Computed values

Formula	Symmetry	System	Method	Remark	Result
CaThAsI3	P2_1/m	-	r2SCAN+rVV10	-	mean atomic volume 36.3 Å3/atom
SiO2: α-quartz with 2 H added, in charge state +2, structure 943a1c	-	-	our DFT code (PBEsol)	-	E − E_initial -0.05 eV
AlSb, doped with 10^18.2 cm⁻³ Zn, grown at 500 °C with anion share 0.6 and 10^−1 bar of hydrogen, annealed at 400 °C	-	-	HSE (33% exact exchange) defect energies in mass action	-	log10 of the hole concentration in cm⁻³ 18.08; log10 of the compensating charge density in cm⁻³ 12.51; dopant supersaturation -0.441 eV
Bi2MnO6	P4_2/mnm	-	r2SCAN+U	-	ρ 8.05 g/cm3; E_hull (compound itself excluded from the hull) 132 meV atom⁻¹; DOS(E_F) 0.16 per eV per atom
Ba2BiSb2	Immm	(110) surface, another cut	PBE	-	γ_surf 0.32 J m⁻²
Nb-doped MoS2 (10^19.78 cm⁻³) grown at 400 °C with an anion share of 0.3	-	-	our DFT code (r2SCAN)	in holes, at the solubility limit	log₁₀(doping limit/cm⁻³) 19.37
Ba2MnNbO6	I4/mmm	-	r2SCAN	-	mean atomic volume 13.4 Å3/atom
germanium alloyed with 40% silicon and grown at 900 °C with 10^20 gallium atoms per cubic centimeter	-	-	VASP (PBEsol with hybrid band edges)	-	log10 of the hole concentration in cm⁻³ 20.00; log10 of the solubility limit in cm⁻³ 20.35; dopant supersaturation -0.194 eV
Nb-doped WS2 (10^19.7 cm⁻³) grown at 900 °C with an anion share of 0.6	-	-	HSE06 defect energies in mass action	-	log10 of the hole concentration in cm⁻³ 18.60; dopant supersaturation -0.489 eV
Tl2Cu2SiO4	C2/c	-	HSE06	-	computed direct gap E_g^dir 2.93 eV
PbZnF6	R-3	-	r2SCAN+rVV10	-	conduction-band effective mass 0.65 m0
LiHf(CN2)N	R-3m	-	r2SCAN	-	ρ 5.73 g/cm3; E_hull (compound itself excluded from the hull) 2 meV atom⁻¹; cohesive energy per atom 6.06 eV per atom